DFT results

According to r²SCAN, MgO (space group No. 194) has a vibrational free energy (50 K) of 74 meV/atom, a vibrational free energy (100 K) of 74 meV/atom, a vibrational free energy (200 K) of 69 meV/atom, a vibrational free energy (298 K) of 59 meV/atom, a vibrational free energy (600 K) of -9 meV/atom and a vibrational free energy (1000 K) of -154 meV/atom.
According to r²SCAN, Pd25Ge9 (space group P-3) has a vibrational free energy (50 K) of 25 meV/atom, a vibrational free energy (100 K) of 20 meV/atom, a vibrational free energy (200 K) of -3 meV/atom, a vibrational free energy (298 K) of -38 meV/atom, a vibrational free energy (600 K) of -187 meV/atom and a vibrational free energy (1000 K) of -445 meV/atom.
At the r²SCAN level, AgYSe$_2$ (space group No. 19) shows a vibrational free energy (50 K) of 21 meV/atom, a vibrational free energy (100 K) of 14 meV/atom, a vibrational free energy (200 K) of -13 meV/atom, a vibrational free energy (298 K) of -52 meV/atom, a vibrational free energy (600 K) of -216 meV/atom and a vibrational free energy (1000 K) of -492 meV/atom.
According to r²SCAN, ScAsO$_3$ (space group No. 160) has a vibrational free energy (50 K) of 67 meV/atom, a vibrational free energy (100 K) of 65 meV/atom, a vibrational free energy (200 K) of 56 meV/atom, a vibrational free energy (298 K) of 39 meV/atom, a vibrational free energy (600 K) of -49 meV/atom and a vibrational free energy (1000 K) of -220 meV/atom.
At the r2SCAN+rVV10 level, Cs$_2$Te (space group No. 62) shows a vibrational free energy (50 K) of 6 meV/atom, a vibrational free energy (100 K) of -8 meV/atom, a vibrational free energy (200 K) of -53 meV/atom, a vibrational free energy (298 K) of -110 meV/atom, a vibrational free energy (600 K) of -330 meV/atom and a vibrational free energy (1000 K) of -682 meV/atom.
At the r²SCAN level, ZrLaSbO$_6$ (space group No. 149) shows a vibrational free energy (50 K) of 64 meV/atom, a vibrational free energy (100 K) of 62 meV/atom, a vibrational free energy (200 K) of 52 meV/atom, a vibrational free energy (298 K) of 35 meV/atom, a vibrational free energy (600 K) of -55 meV/atom and a vibrational free energy (1000 K) of -229 meV/atom.
At the r²SCAN level, VFe (space group Pm-3m) shows a vibrational free energy (50 K) of 39 meV/atom, a vibrational free energy (100 K) of 37 meV/atom, a vibrational free energy (200 K) of 24 meV/atom, a vibrational free energy (298 K) of 1 meV/atom, a vibrational free energy (600 K) of -112 meV/atom and a vibrational free energy (1000 K) of -320 meV/atom.
According to r²SCAN, SrMg2O3 (space group Immm) has a vibrational free energy (50 K) of 64 meV/atom, a vibrational free energy (100 K) of 63 meV/atom, a vibrational free energy (200 K) of 55 meV/atom, a vibrational free energy (298 K) of 39 meV/atom, a vibrational free energy (600 K) of -45 meV/atom and a vibrational free energy (1000 K) of -212 meV/atom.
According to r2SCAN+rVV10, Rb$_3$CsSe$_2$ (space group No. 26) has a vibrational free energy (50 K) of 11 meV/atom, a vibrational free energy (100 K) of 0.0 meV/atom, a vibrational free energy (200 K) of -37 meV/atom, a vibrational free energy (298 K) of -87 meV/atom, a vibrational free energy (600 K) of -283 meV/atom and a vibrational free energy (1000 K) of -605 meV/atom.
At the r2SCAN+rVV10 level, GdNO$_5$H$_2$ (space group No. 4) shows a vibrational free energy (50 K) of 138 meV/atom, a vibrational free energy (100 K) of 137 meV/atom, a vibrational free energy (200 K) of 129 meV/atom, a vibrational free energy (298 K) of 115 meV/atom, a vibrational free energy (600 K) of 44 meV/atom and a vibrational free energy (1000 K) of -97 meV/atom.
At the r²SCAN level, RhGaCuO$_4$ (space group No. 91) shows a vibrational free energy (50 K) of 67 meV/atom, a vibrational free energy (100 K) of 66 meV/atom, a vibrational free energy (200 K) of 57 meV/atom, a vibrational free energy (298 K) of 41 meV/atom, a vibrational free energy (600 K) of -42 meV/atom and a vibrational free energy (1000 K) of -209 meV/atom.
According to r²SCAN, CuO (space group No. 131) has a vibrational free energy (50 K) of 62 meV/atom, a vibrational free energy (100 K) of 60 meV/atom, a vibrational free energy (200 K) of 50 meV/atom, a vibrational free energy (298 K) of 33 meV/atom, a vibrational free energy (600 K) of -57 meV/atom and a vibrational free energy (1000 K) of -232 meV/atom.
At the r2SCAN+rVV10 level, BiZnCa$_2$Sb (space group No. 36) shows a vibrational free energy (50 K) of 22 meV/atom, a vibrational free energy (100 K) of 16 meV/atom, a vibrational free energy (200 K) of -10 meV/atom, a vibrational free energy (298 K) of -48 meV/atom, a vibrational free energy (600 K) of -207 meV/atom and a vibrational free energy (1000 K) of -478 meV/atom.
At the r²SCAN level, ferroelectric RbH$_2$PO$_4$ shows a vibrational free energy (50 K) of 134 meV/atom, a vibrational free energy (100 K) of 131 meV/atom, a vibrational free energy (200 K) of 121 meV/atom, a vibrational free energy (298 K) of 106 meV/atom, a vibrational free energy (600 K) of 31 meV/atom and a vibrational free energy (1000 K) of -112 meV/atom.
According to r²SCAN, Ba$_2$Sb$_2$O$_5$ (space group No. 14) has a vibrational free energy (50 K) of 45 meV/atom, a vibrational free energy (100 K) of 41 meV/atom, a vibrational free energy (200 K) of 24 meV/atom, a vibrational free energy (298 K) of -2 meV/atom, a vibrational free energy (600 K) of -123 meV/atom and a vibrational free energy (1000 K) of -341 meV/atom.
According to r²SCAN, Hf$_3$GeO$_8$ (space group No. 215) has a vibrational free energy (50 K) of 72 meV/atom, a vibrational free energy (100 K) of 71 meV/atom, a vibrational free energy (200 K) of 63 meV/atom, a vibrational free energy (298 K) of 48 meV/atom, a vibrational free energy (600 K) of -33 meV/atom and a vibrational free energy (1000 K) of -194 meV/atom.
According to r2SCAN+rVV10, Sr$_2$BaS$_3$ (space group No. 164) has a vibrational free energy (50 K) of 28 meV/atom, a vibrational free energy (100 K) of 24 meV/atom, a vibrational free energy (200 K) of 3 meV/atom, a vibrational free energy (298 K) of -28 meV/atom, a vibrational free energy (600 K) of -169 meV/atom and a vibrational free energy (1000 K) of -414 meV/atom.
At the r²SCAN level, Lu$_2$CaO$_4$ (space group No. 227) shows a vibrational free energy (50 K) of 56 meV/atom, a vibrational free energy (100 K) of 54 meV/atom, a vibrational free energy (200 K) of 44 meV/atom, a vibrational free energy (298 K) of 25 meV/atom, a vibrational free energy (600 K) of -71 meV/atom and a vibrational free energy (1000 K) of -254 meV/atom.
According to r²SCAN, Th3P4-type Zr$_3$N$_4$ has a vibrational free energy (50 K) of 69 meV/atom, a vibrational free energy (100 K) of 68 meV/atom, a vibrational free energy (200 K) of 60 meV/atom, a vibrational free energy (298 K) of 46 meV/atom, a vibrational free energy (600 K) of -34 meV/atom and a vibrational free energy (1000 K) of -195 meV/atom.
According to r2SCAN+rVV10, Ag2HgSiTe3Se (space group Cm) has a vibrational free energy (50 K) of 21 meV/atom, a vibrational free energy (100 K) of 12 meV/atom, a vibrational free energy (200 K) of -20 meV/atom, a vibrational free energy (298 K) of -62 meV/atom, a vibrational free energy (600 K) of -237 meV/atom and a vibrational free energy (1000 K) of -528 meV/atom.
At the r2SCAN+rVV10 level, Al$_2$Te$_5$ (space group No. 87) shows a vibrational free energy (50 K) of 26 meV/atom, a vibrational free energy (100 K) of 20 meV/atom, a vibrational free energy (200 K) of -6 meV/atom, a vibrational free energy (298 K) of -42 meV/atom, a vibrational free energy (600 K) of -197 meV/atom and a vibrational free energy (1000 K) of -461 meV/atom.
At the r2SCAN+rVV10 level, GaTlSe$_2$ (space group No. 140) shows a vibrational free energy (50 K) of 20 meV/atom, a vibrational free energy (100 K) of 12 meV/atom, a vibrational free energy (200 K) of -19 meV/atom, a vibrational free energy (298 K) of -60 meV/atom, a vibrational free energy (600 K) of -232 meV/atom and a vibrational free energy (1000 K) of -520 meV/atom.
According to r²SCAN, CaMgSe2 (space group P4/mmm) has a vibrational free energy (50 K) of 27 meV/atom, a vibrational free energy (100 K) of 23 meV/atom, a vibrational free energy (200 K) of 1 meV/atom, a vibrational free energy (298 K) of -31 meV/atom, a vibrational free energy (600 K) of -174 meV/atom and a vibrational free energy (1000 K) of -424 meV/atom.
At the r2SCAN+U level, RhFeSr$_3$O$_6$ (space group No. 167) shows a vibrational free energy (50 K) of 56 meV/atom, a vibrational free energy (100 K) of 54 meV/atom, a vibrational free energy (200 K) of 43 meV/atom, a vibrational free energy (298 K) of 25 meV/atom, a vibrational free energy (600 K) of -71 meV/atom and a vibrational free energy (1000 K) of -255 meV/atom.